Calculated properties

| Formula | Method | Remark | Result |
|---|---|---|---|
| Pm-3m YAg(110) on P21/c As2S3(010) | r2SCAN+rVV10 with HSE06 band edges | this method failed a lab check: a barrier's change between two metals on one substrate | n-type barrier height 1.18 eV; p-type barrier height 1.52 eV |
| P-3m1 BaMg2As2(0001) on P3121 BeF2(10-10) | r2SCAN+rVV10 | - | shortest interfacial contact distance 1.87 Å |
| Si (100) with a Ta₂Si overlayer, with Y segregation | r2SCAN with HSE06 band edges | this method failed its lab check | n-type barrier height 0.22 eV; p-type barrier height 0.90 eV |
| Cr₂AlC (0001) [P6₃/mmc] on top of PbTi₃O₇ (001) [P2₁/m] | r2SCAN+rVV10 | - | shortest interfacial contact distance 1.83 Å; interfacial dipole shift 0.18 eV |